Computed values

diiron silicide (Fe2Si) in P-3m1
functional: HSE12
total magnetic moment per atom: 1.56 μB per atom

Mo2Ag2NiAl3 in P4mm
functional: EAM (force field)
remark: without LO-TO splitting
top zone-centre optical mode: 274 cm⁻¹

Y3HfO in Pm-3m
functional: r²SCAN
ν (Hill average): 0.326

Cd4CuO5 in R3m, at a pressure of 8 GPa
functional: GGA-PBEsol
calculated energy gap: 0.00 eV

NbNi6Si in P4/mmm
functional: PET-OMat-S (machine-learned potential)
modulus of rigidity (Hill average): 85.70 GPa
E_Hill: 226.9 GPa
elastic constant C11: 302.2 GPa
elastic constant C12: 162.6 GPa
elastic constant C13: 178.6 GPa
elastic constant C33: 286.4 GPa

Fe3As in P63/mmc
functional: r²SCAN
ν (Hill average): 0.349
longitudinal sound velocity vl (polycrystalline): 5.019 km s⁻¹
shear sound speed (polycrystalline): 2.419 km s⁻¹
ΘD (elastic): 347.7 K

YCuSe2 in C2/m
functional: r²SCAN
B0: 56 GPa

Co2PtNi in Pmmm
functional: LDA
remark: doubtful
magnetocrystalline anisotropy per atom (positive favours an easy axis over an easy plane): 0.567 meV atom⁻¹
Ku: 7.968 MJ/m³